Task: estimate the RPBE on rescaled r2SCAN geometries result for a freestanding [100]-oriented nanowire, 0.45 nm in diameter, of orthorhombic palladium monosilicide [Pnma] (6 atoms/cell, cell formula Pd$_3$Si$_3$, 300 K, I ∥ wire axis) (remark: not checked against measurements; partly reconstructed from the ideal cut; gapped, so only thermal carriers conduct and the value is very unsure).
Answer: G$_{ball}$ 0.0038 G₀, ballistic conductance per unit area 0.0018 ×10¹⁵ S/m², ballistic G/A as a fraction of the bulk value 0.0031 and σ/σ$_{bulk}$ in the constant relaxation time approximation with τ = τ$_{bulk}$ 0.0008

Task: estimate the PBEsol + non-self-consistent spin-orbit coupling on rescaled r2SCAN geometries result for a free-standing 1.15 nm diameter [100] nanowire of Al3Hf [I4/mmm] (D022 structure, 24 atoms per repeat, as Al18Hf6, 300 K, current along the wire) (remark: not checked against measurements; partly reconstructed from the ideal cut).
Answer: G$_{ball}$ 5.29 G₀, ballistic conductance per unit area 0.395 ×10¹⁵ S/m², ballistic G/A as a fraction of the bulk value 0.769 and σ/σ$_{bulk}$ in the constant relaxation time approximation with τ = τ$_{bulk}$ 0.279